compound  space group  system  functional  remark  result
titanium ditelluride (TiTe₂)  P6₃mc  -  LDA (VWN)  -  D(E) averaged from about 0.2 eV below to about 0.2 eV above E_F 0.530 states/eV per atom
TiNbCN  P-3m1  on the lattice of TiMoCN  optB88-vdW  -  D(E) averaged from about 0.2 eV below to about 0.2 eV above E_F 0.430 states/eV per atom
SrYPt₂  Amm2  with the lattice vectors of CaYPt₂  HSE06  -  D(E) averaged from about 0.2 eV below to about 0.2 eV above E_F 0.384 states/eV per atom; ⟨v_F⟩ 5.726 10⁵ m/s
CaY₂P  R-3m  -  HISS+SOC  -  D(E) averaged from about 0.2 eV below to about 0.2 eV above E_F 0.699 states/eV per atom; ⟨v_F⟩ 2.879 10⁵ m/s
La2PtPdP2  P-6m2  +1% biaxial strain in the (0001) plane  SOGGA  -  D(E) averaged from about 0.2 eV below to about 0.2 eV above E_F 0.341 states/eV per atom; E(ε) − E(0) 3.115 meV/atom; average in-plane normal stress (+ tensile, − compressive) 2.541 GPa
Cu₃In₂Ge  P6/mmm  with the lattice vectors of Ni₃In₂Ge  HSE06  -  D(E) averaged from about 0.2 eV below to about 0.2 eV above E_F 0.281 states/eV per atom
CaPtSn  P4/nmm  -  PBEsol+SOC  -  D(E) averaged from about 0.2 eV below to about 0.2 eV above E_F 0.591 states/eV per atom
zirconium monosilicide (ZrSi)  Fm-3m  -  HSEsol  -  D(E) averaged from about 0.2 eV below to about 0.2 eV above E_F 0.195 states/eV per atom; ⟨v_F⟩ 5.204 10⁵ m/s
LaIr₂In₂  I4/mmm  -  vdW-DF3-opt2  -  D(E) averaged from about 0.2 eV below to about 0.2 eV above E_F 0.541 states/eV per atom
Sr₄AuGa  P4/mmm  -  r2SCAN+SOC  -  D(E) averaged from about 0.2 eV below to about 0.2 eV above E_F 0.817 states/eV per atom
Ti2ZnN  P63/mmc  +1.2% uniaxial strain along [1-100]  r2SCAN+rVV10  -  D(E) averaged from about 0.2 eV below to about 0.2 eV above E_F 0.470 states/eV per atom; E(ε) − E(0) 1.497 meV/atom; uniaxial tensile stress (negative in compression) 3.377 GPa
discandium carbide (Sc₂C)  P6₃/mmc  -  LDA  -  D(E) averaged from about 0.2 eV below to about 0.2 eV above E_F 0.944 states/eV per atom; E − E(R-3m) 44.44 meV/atom
ZrAgIn₂  P4/mmm  -  vdW-DF-cx  -  D(E) averaged from about 0.2 eV below to about 0.2 eV above E_F 0.394 states/eV per atom; ⟨v_F⟩ 5.696 10⁵ m/s
VAu₃  I4/mmm  -  r2SCAN+rVV10  not the ground state  D(E) averaged from about 0.2 eV below to about 0.2 eV above E_F 0.726 states/eV per atom; ⟨v_F⟩ 3.313 10⁵ m/s; degree of spin polarisation around E_F 42.70 %; highest spin magnetic moment among all atomic sites 2.414 μ_B
gallium(III) phosphide (GaP)  I4mm  -  HISS  -  D(E) averaged from about 0.2 eV below to about 0.2 eV above E_F 0.284 states/eV per atom; ⟨v_F⟩ 9.557 10⁵ m/s
Hf2Al  P63/mmc  on the lattice of Nb2Al  TPSS  -  D(E) averaged from about 0.2 eV below to about 0.2 eV above E_F 0.765 states/eV per atom